Simulation summary

When Be4FeRu3Si4 in Imm2, no. 44 is calculated with GGA-PBEsol (remark: doubtful: it relaxed to a cell whose proportions differ from the given one's by over 8%), the formation energy is -0.57 eV/atom. We ran r²SCAN on Mg3Zn3Se5O in R32, no. 155 and found that its formation energy is -1.10 eV/atom. We ran r²SCAN on TiInNi2O6 in R3, no. 146 and found that its formation energy is -1.95 eV/atom. We ran r²SCAN+SOC on Ra2Sn in Fm-3m, no. 225 and found that its formation energy is -0.60 eV/atom. When CsSnF2Br in Cm, no. 8 is calculated with r²SCAN (remark: doubtful: it includes the strain energy of another functional's geometry), the formation energy is -2.26 eV/atom. We ran r²SCAN+D3(BJ) on a sheet of Sn2PtS6 in C2/m (1 layer) and found that its formation energy is -0.50 eV/atom. We ran BLYP on MgZnAl in P-62m (remark: doubtful: it includes the strain energy of another functional's geometry) and found that its formation energy is -0.11 eV/atom. We ran MACE-MPA-0 (machine-learned potential) on V4Pd3 in P6/mmm, no. 191 and found that its formation energy is -0.01 eV/atom.